Simulation summary

Crystal & System & Method & Remark & Initial-state O 1s core-level binding energy shift relative to the O average in the defect-free film [eV] & Defect-induced initial-state shift in the O 1s binding energy of the same atom [eV] \\
\hline
amorphous InGaZnO4 & O atom (bonded to 1 In, 1 Ga and 2 Zn; 2.99 Å from the defect) at interstitial H (charge +1; as a hydroxyl; nearest metals Ga at 2.4 Å, Zn at 2.5 Å, Zn at 2.7 Å, Zn at 2.8 Å and Ga at 3.0 Å) & DFT (r2SCAN) & not checked against measurements; a learned potential made the glass; without the cell's charged background, about 0.2 eV higher per unit of positive charge; with the core hole its sign may differ & 0.77 & 0.10 \\